DFT results

Formula; Space group; Functional; Formation energy per atom [eV/atom]
CrUSe4; P2/m; r²SCAN+rVV10; -1.08
InSbTe3; P21/m; r²SCAN+rVV10; -0.26
TiBe16Ge15As32; P-4; r²SCANh; -0.26
Ag16Cu8AsP7S32; I-4; r²SCANh; -0.32